DFT results

| Formula | Space group | Case | Functional | Remark | Migration barrier for interstitial H along the easiest path [eV] |
|---|---|---|---|---|---|
| aluminium vanadate | Cmcm | ion: H, by: interstitial, directions: 1 | r²SCAN+U (on a learned potential's structures, which DFT didn't relax again where its forces were small, with any size correction from that potential's own relaxations) | here with no correction for the supercell's size | 0.26 |